1. ZnYb₂Se₄ [Fd3̄m, #227]: r²SCAN formation enthalpy -1.52 eV/atom
2. PtMnDy₂O₆ [P2₁/c, #14]: r²SCAN+U volume 11.8 A^3/atom
3. Y₂NaF₇ [R3̄m, #166]: r²SCAN crystal density 3.94 g/cm^3, energy relative to the most stable decomposition products 65 meV atom⁻¹, atomization energy per atom 5.68 eV/atom
4. Ga₂Cr [P4/mmm, #123]: r²SCAN volume 17.1 A^3/atom
5. Cu2SnTe2S [Imm2]: PBEsol bulk modulus 60 GPa
6. InPt₂Y₂ [P4/mbm, #127]: r²SCAN net spin moment 0.00 μ_B/atom
7. Ga₃OsU [Pnma, #62]: r²SCAN maximum magnetic moment on an individual atom 2.26 μ_B, magnetization 0.00 T, abs(P(EF)) 0.00 %, min(E_non-FM) − EFM -45 meV per magnetic atom
8. K2PtAs2 [Cmcm], temperature: 300: Boltzmann equation in the hybrid HSE06 average phonon linewidth-to-frequency ratio at 300 K from the Boltzmann transport equation with HSE06 9.30 %